Computed values

We ran r2SCAN + Landauer transport on Al at the (11-22)[1-100] symmetric tilt grain boundary in hcp Ru (substituting for Ru, 4.23 solute atoms per nm²) (remark: this method missed its lab check on pure metals' clean boundaries; may not be converged) and found that its solute-induced increase in specific grain boundary resistance is 0.235 fΩ m², its RA is 0.627 fΩ m², its 1 − T̄ (T̄ = mean electron transmission probability) is 51.3 % and its Landauer G/A is 0.8182 ×10¹⁵ S/m².
We ran r2SCAN+rVV10 on the etch step (*Ge)2(*GeH)GeH + HF(g) + NH3(g) → (*Ge)2(*GeH)GeF + H2(g) + NH3(g) (HF replacing H, with NH3 as the proton's relay) on Ge(100)-(2×1), with one H on each dimer atom (1.28 nm² cell) and found that its Ge-F distance at the transition state (a bond that the reaction forms) is 1.82 Å, its N-H distance at the transition state (a bond that the reaction forms) is 1.02 Å, its H-H distance at the transition state (a bond that the reaction forms) is 1.06 Å, its scissile F–H bond length in the transition structure is 2.59 Å, its scissile N–H bond length in the transition structure is 1.25 Å and its scissile Ge–H bond length in the transition structure is 1.82 Å.
We ran HISS on O-site F in amorphous In-Ga mixed oxide ([In]:[Ga] = 1:5) (mean over sites) (remark: a learned potential made the glass; not checked against measurements) and found that its O vacancy filling energy relative to ½F2 (q = 0 empty, q = +1 filled, EF at the CBM, negative if exothermic) is -4.10 eV and its O vacancy filling energy relative to ½F2 (q = +2 empty, q = +1 filled, EF at the CBM, negative if exothermic) is -5.75 eV.
When F⁻ production by DEA to gas-phase RuF6 with RuF5 as the neutral fragment is calculated with r2SCAN-D4//ωB97X-D3(BJ) (remark: not checked against measurements), the thermodynamic threshold energy at 0 K is -0.89 eV.